DFT results

| crystal | space group | case | method | work function [eV] |
|---|---|---|---|---|
| Ca8PN4 | F-43m | (001) surface, 15.7 Å film | optPBE-vdW | 2.42 |
| Cr3C | Pnma | (001) surface, 8.9 Å film | DFT-r2SCAN | 4.57 |
| (110) CoPt2Ni surface | P4/mmm | 5.7 Å thick layer | DFT-PBEsol | 5.34 |
| FeRh2Ge | I4/mmm | (100) surface, 5.9 Å film | DFT-HSE06 | 4.48 |
| (100) Ca2In3 surface | Fdd2 | 5.4 Å thick layer | DFT-PBEsol | 3.42 |
| SrRh2 | P63/mmc | (10-10) surface, 14.0 Å film | DFT-HSE06 | 2.46 |
| (110) TiNbRu2 surface | P4/mmm | 10.8 Å thick layer | r²SCAN+D3(BJ)-ATM+SOC | 4.46 |
| (010) BaAs3 surface | P21/c | 7.8 Å thick layer | rev-vdW-DF2 | 3.90 |
| SnAs | - | (10-10) slab, thickness ≈ 10 Å, Sb substituted for the outermost As | DFT-r2SCAN | 4.56 |
| (001) PtS2 surface | Fd-3m | 7.5 Å thick layer | DFT (LDA) | 5.74 |
| TiZrTaSe6 | - | two-dimensional structure | DFT-PBEsol | 5.08 |
| Ca2PtAs2 | - | (001) slab, ≈10-Å-thick layer, indices in the ordered crystal's lattice basis | SG4 | 4.12 |